{"formula": "Ag2Au2Ga3", "sg": "C2/m, No. 12", "xc": "DFT (r2SCAN)", "unscreened intraband plasma energy [eV]": 5.74, "smallest principal value of unscreened ħω_p [eV]": 4.31, "energy of the lowest-lying plasmon [eV]": 11.77, "Q_LSP (−ε′/ε″) at 633 nm": 0.56, "percentage of solar radiation absorbed by an opaque slab [%]": 29, "visible light transmittance of a 10 nm film [%]": 18}
{"formula": "Ca3In4La", "sg": "P4/mmm, No. 123", "xc": "DFT (r2SCAN)", "unscreened intraband plasma energy [eV]": 4.57, "smallest principal value of unscreened ħω_p [eV]": 3.99, "energy of the lowest-lying plasmon [eV]": 10.74, "Q_LSP (−ε′/ε″) at 633 nm": 0.51, "percentage of solar radiation absorbed by an opaque slab [%]": 36, "visible light transmittance of a 10 nm film [%]": 28}
{"formula": "SrLa2Ir", "sg": "R-3m", "xc": "DFT (r2SCAN)", "unscreened intraband plasma energy [eV]": 2.83, "smallest principal value of unscreened ħω_p [eV]": 2.74, "energy of the lowest-lying plasmon [eV]": 9.89, "Q_LSP (−ε′/ε″) at 633 nm": 0.80, "percentage of solar radiation absorbed by an opaque slab [%]": 44, "visible light transmittance of a 10 nm film [%]": 55}
{"formula": "Mo4V3", "sg": "R-3, No. 148", "xc": "DFT (r2SCAN)", "unscreened intraband plasma energy [eV]": 7.19, "smallest principal value of unscreened ħω_p [eV]": 7.06, "energy of the lowest-lying plasmon [eV]": 11.22, "Q_LSP (−ε′/ε″) at 633 nm": 0.05, "percentage of solar radiation absorbed by an opaque slab [%]": 33, "visible light transmittance of a 10 nm film [%]": 15}
{"formula": "HfLaN2", "sg": "R-3m, No. 166", "xc": "DFT (r2SCAN)", "unscreened intraband plasma energy [eV]": 5.29, "smallest principal value of unscreened ħω_p [eV]": 4.57, "energy of the lowest-lying plasmon [eV]": 2.10, "interband transition threshold [eV]": 0.52, "width of the transparent window on the high-energy side of the plasmon [eV]": 0.00, "Q_LSP (−ε′/ε″) at 633 nm": 0.76}
{"formula": "LaPdRhSn", "sg": "P-6m2, No. 187", "xc": "DFT (r2SCAN)", "unscreened intraband plasma energy [eV]": 4.58, "smallest principal value of unscreened ħω_p [eV]": 3.01, "energy of the lowest-lying plasmon [eV]": 11.98, "Q_LSP (−ε′/ε″) at 633 nm": 0.12, "percentage of solar radiation absorbed by an opaque slab [%]": 43, "visible light transmittance of a 10 nm film [%]": 36}
{"formula": "Ag4CaGe2", "sg": "Cmmm, No. 65", "xc": "DFT (r2SCAN)", "unscreened intraband plasma energy [eV]": 5.94, "smallest principal value of unscreened ħω_p [eV]": 5.16, "energy of the lowest-lying plasmon [eV]": 11.08, "Q_LSP (−ε′/ε″) at 633 nm": 0.55, "percentage of solar radiation absorbed by an opaque slab [%]": 37, "visible light transmittance of a 10 nm film [%]": 36}
{"formula": "Hf4Ni2S", "sg": "C2/m, No. 12", "xc": "DFT (r2SCAN)", "unscreened intraband plasma energy [eV]": 3.34, "smallest principal value of unscreened ħω_p [eV]": 2.42, "energy of the lowest-lying plasmon [eV]": 18.60, "Q_LSP (−ε′/ε″) at 633 nm": 0.06, "percentage of solar radiation absorbed by an opaque slab [%]": 45, "visible light transmittance of a 10 nm film [%]": 28}
{"formula": "Al3NbPt12", "sg": "P4/mmm, No. 123", "xc": "DFT (r2SCAN)", "unscreened intraband plasma energy [eV]": 2.88, "smallest principal value of unscreened ħω_p [eV]": 2.57, "percentage of solar radiation absorbed by an opaque slab [%]": 41, "visible light transmittance of a 10 nm film [%]": 10, "width of the hyperbolic frequency range [eV]": 0.00, "average imaginary part of the interband relative permittivity (800–2500 nm)": 32}
{"formula": "RhIr5B4", "sg": "C2/m", "xc": "DFT (r2SCAN)", "unscreened intraband plasma energy [eV]": 6.29, "smallest principal value of unscreened ħω_p [eV]": 5.44, "Q_LSP (−ε′/ε″) at 633 nm": 0.10, "percentage of solar radiation absorbed by an opaque slab [%]": 36, "visible light transmittance of a 10 nm film [%]": 29, "width of the hyperbolic frequency range [eV]": 0.00}
{"formula": "NiSiY", "sg": "I41md, No. 109", "xc": "DFT (r2SCAN)", "unscreened intraband plasma energy [eV]": 4.14, "smallest principal value of unscreened ħω_p [eV]": 4.02, "energy of the lowest-lying plasmon [eV]": 15.33, "Q_LSP (−ε′/ε″) at 633 nm": 0.56, "percentage of solar radiation absorbed by an opaque slab [%]": 40, "visible light transmittance of a 10 nm film [%]": 39}
{"formula": "TaNb5Ru6", "sg": "Cmmm", "xc": "DFT (r2SCAN)", "unscreened intraband plasma energy [eV]": 5.41, "smallest principal value of unscreened ħω_p [eV]": 5.15, "energy of the lowest-lying plasmon [eV]": 10.50, "percentage of solar radiation absorbed by an opaque slab [%]": 38, "visible light transmittance of a 10 nm film [%]": 15, "width of the hyperbolic frequency range [eV]": 0.00}
{"formula": "BaPtGaAl2", "sg": "I4mm", "xc": "DFT (r2SCAN)", "unscreened intraband plasma energy [eV]": 4.77, "smallest principal value of unscreened ħω_p [eV]": 4.43, "energy of the lowest-lying plasmon [eV]": 12.21, "Q_LSP (−ε′/ε″) at 633 nm": 0.41, "percentage of solar radiation absorbed by an opaque slab [%]": 37, "visible light transmittance of a 10 nm film [%]": 28}
{"formula": "BLaNNi", "sg": "P4/nmm, No. 129", "xc": "DFT (r2SCAN)", "unscreened intraband plasma energy [eV]": 4.64, "smallest principal value of unscreened ħω_p [eV]": 3.80, "energy of the lowest-lying plasmon [eV]": 12.85, "percentage of solar radiation absorbed by an opaque slab [%]": 49, "visible light transmittance of a 10 nm film [%]": 42, "width of the hyperbolic frequency range [eV]": 0.00}
{"formula": "Ba2Ga2Zn", "sg": "C2/m, No. 12", "xc": "DFT (r2SCAN)", "unscreened intraband plasma energy [eV]": 2.32, "smallest principal value of unscreened ħω_p [eV]": 2.19, "energy of the lowest-lying plasmon [eV]": 10.03, "percentage of solar radiation absorbed by an opaque slab [%]": 48, "visible light transmittance of a 10 nm film [%]": 26, "width of the hyperbolic frequency range [eV]": 0.00}
{"formula": "Au4Pt", "sg": "Cmmm, No. 65", "xc": "DFT (r2SCAN)", "unscreened intraband plasma energy [eV]": 6.85, "smallest principal value of unscreened ħω_p [eV]": 6.43, "Q_LSP (−ε′/ε″) at 633 nm": 0.53, "percentage of solar radiation absorbed by an opaque slab [%]": 32, "visible light transmittance of a 10 nm film [%]": 31, "width of the hyperbolic frequency range [eV]": 0.00}